Calculations on antiperovskite Na3OBr with r²SCAN yield an energy of formation of -1.6 eV/atom. Calculations on yttrium zinc palladium sulfide (Y16Zn7PdS32) [P-43m, No. 215] with r²SCANh (remark: the magnetic order is undecided) yield a largest atomic moment of 1.02 μB and a magnetisation of 0.02 T.